When mercurous nitrite [P21/c, no. 14] (under an applied pressure of 1.5 GPa) is calculated with DD-RSH-CAM+SOC, the calculated minimum direct energy gap is 4.399 eV.
We ran r²SCAN on ordered Mg0.25Cd0.75Te [Pmm2, no. 25] (under +1.2% shear between [001] and [010]) and found that its calculated minimum direct energy gap is 1.568 eV.
When Ba2SrMg [P4/mmm, no. 123] is calculated with r2SCAN+D3(BJ), the electronic DOS in a window of about ±0.2 eV centered on the Fermi energy is 1.163 states/eV per atom and the average electron speed at the Fermi level is 2.752 10⁵ m/s.
When ZnAc2O4 [I4/mmm, no. 139] is calculated with MACE-MPA-0 (machine-learned potential), the G_VRH is 57.32 GPa, the aggregate Young's modulus Y (VRH) is 149.5 GPa, the single-crystal elastic constant C11 is 208.8 GPa, the single-crystal elastic constant C12 is 75.90 GPa, the single-crystal elastic constant C13 is 89.79 GPa and the single-crystal elastic constant C33 is 214.2 GPa.
When Mg2Pb2SnS5 [R3m, no. 160] is calculated with MACE-MPA-0 (machine-learned potential), the bulk elastic modulus is 57 GPa.
When ordered Ga0.5Al0.5N [R3m, no. 160] (biaxial ε∥ = -1%, (0001) plane) is calculated with r²SCAN (remark: without LO-TO splitting), the highest-frequency Γ mode without LO–TO splitting is 736 cm^-1.
When TaSi2C3 [P3m1, no. 156] (uniaxial [0001] strain of -1%) is calculated with MACE-MPA-0 (machine-learned potential), the total energy per atom referenced to zero strain is 1.113 meV per atom and the σ (uniaxial, tension positive) is -2.958 GPa.
When In4Ga2P5As [P3m1] is calculated with PBEsol (remark: without LO-TO splitting), the highest-frequency Γ mode without LO–TO splitting is 358 cm^-1.
When HfPtCu2 [P4/mmm] is calculated with SevenNet-0 (machine-learned potential) (remark: without LO-TO splitting), the highest-frequency Γ mode without LO–TO splitting is 168 cm^-1.
We ran PBEsol+SOC on Mo2Mn3Si [R-3m, no. 166] and found that its electronic DOS in a window of about ±0.2 eV centered on the Fermi energy is 1.112 states/eV per atom, its maximum site-projected spin moment is 1.287 Bohr magnetons and its largest absolute orbital contribution to an atom's magnetic moment is 0.012 Bohr magnetons.
We ran rVV10 on Pt3Te2Se4 [Cm] and found that its enthalpy of formation is -0.3 eV/atom.
When Sc2RuCo [Fm-3m, no. 225] is calculated with r²SCAN, the EPC constant λ is 0.173 and the conduction-electron mean free path at 300 K is 19.50 nm.
When germanium monohydride [R-3m, no. 166] is calculated with CAM-B3LYP, the calculated minimum direct energy gap is 4.173 eV.
When Mg2AuNi [P4/mmm, no. 123] is calculated with r²SCAN, the electronic DOS in a window of about ±0.2 eV centered on the Fermi energy is 0.448 states/eV per atom, the average electron speed at the Fermi level is 7.181 10⁵ m/s, the direction-averaged Drude plasma frequency is 6.984 eV, the unscreened plasma energy in the basal plane is 6.904 eV, the intraband plasma frequency ωp (E ∥ c) is 7.142 eV and the orientationally averaged ρλ figure of merit is 8.502 10⁻¹⁶ Ω m².
We ran r²SCAN on WTi2C3 [Cm] (remark: doubtful) and found that its intrinsic resistivity at 300 K is 162 μΩ·cm.
We ran MACE-MPA-0 (machine-learned potential) on AgCuHgSnS4 [I-4] (+1.5% biaxial strain in the (100) plane, other dimensions held) and found that its lowest zone-centre optic mode frequency (negative when imaginary) is 37.25 cm^-1.
We ran HSE06 on TiNbAl2 [Pmn21, no. 31] and found that its calculated electronic band gap is 0.0 eV.
We ran r²SCAN on Ag2RaSiS4 [I-42m] and found that its static dielectric constant κ is 10.
When Zr2NbAu [P4/mmm, no. 123] is calculated with PBEsol, the orientationally averaged ρλ figure of merit is 8.676 10⁻¹⁶ Ω m², the ab-plane ρ × λ is 7.851 10⁻¹⁶ Ω m², the product of resistivity and electron mean free path along the c direction is 10.98 10⁻¹⁶ Ω m², the isotropic Poisson ratio (VRH) is 0.367, the polycrystalline longitudinal elastic wave velocity vl is 4.372 km/s and the polycrystalline shear wave velocity is 2.002 km/s.
We ran AM05 on Mg3RhAg2 [P4/mmm, no. 123] and found that its electronic DOS in a window of about ±0.2 eV centered on the Fermi energy is 0.300 states/eV per atom.
We ran SevenNet-l3i5 (machine-learned potential) on Pt3Zn [P4/mmm, no. 123] and found that its enthalpy of formation is -0.3 eV/atom.
When PdCu2 [C2/m, no. 12] (uniaxial [100] strain of +2.4%) is calculated with SOGGA, the electronic DOS in a window of about ±0.2 eV centered on the Fermi energy is 0.386 states/eV per atom, the total energy per atom referenced to zero strain is 2.530 meV per atom and the σ (uniaxial, tension positive) is 2.685 GPa.
We ran r²SCAN on Rh6Cu3Sn2Si [Immm, no. 71] and found that its electronic DOS in a window of about ±0.4 eV centered on the Fermi energy is 0.452 states/eV per atom, its highest Γ-point phonon frequency of the simulation cell is 309.7 cm^-1 and its excess enthalpy over a mechanical mixture of Fm-3m Rh2CuSi and Fm-3m Rh2CuSn is 1.646 meV per atom.
We ran r²SCAN on In5Al2P7 [R3m, no. 160] and found that its harmonic average of the effective mass of holes over crystal directions is 0.249 mₑ.